First-principles data

DFT-LDA predicts that As₄Ga₅P (R3m, #160) (remark: doubtful: it includes the strain energy of another functional's geometry) has an energy of formation of -0.3 eV/atom.

DFT (PBEsol) gives Si₄TiW (Cmme, #67) an energy of formation of -0.5 eV/atom.

DFT (PBEsol) gives Ga₃La (Pm3̄m, #221) an energy of formation of -0.5 eV/atom.

PBE+U gives Co₅Cr₄Na₃O₁₆ (P1, #1) an energy of formation of -1.8 eV/atom.

DFT (PBE) predicts that Fe₃Mo₃Sn₆Zr (Cmm2, #35) has an energy of formation of 0.0 eV/atom.

rev-vdW-DF2 predicts that Se₂TaTe₂Ti (P3m1, #156) has an energy of formation of -0.7 eV/atom.

DFT (PBE) predicts that VWN2 (P3m1) (remark: doubtful: it includes the strain energy of another functional's geometry) has an energy of formation of -0.7 eV/atom.

r²SCAN+D3(BJ)-ATM predicts that S₃TaTeZr (P3m1, #156) has an energy of formation of -1.2 eV/atom.